Calculated properties

GaIn6P7 (R3m) | r²SCAN | hole eff. mass (directional harmonic avg.) 0.187 m0
TaSi2C3 (P3m1), +0.5% biaxial strain in the (11-20) plane | GGA-PBE | calculated band gap 0.00 eV